Computed values

Formula & Symmetry & System & Theory & Remark & Result \\
\hline
(001)-oriented rock-salt indium nitride surface & Fm$\bar{3}$m, No. 225 & 14.0 Å film & DFT-PBEsol & doubtful & work function 4.33 eV \\
ThCd$_{2}$ & P6/mmm, No. 191 & - & DFT (r2SCAN) & - & ΔH$_{f}$ -0.22 eV per atom \\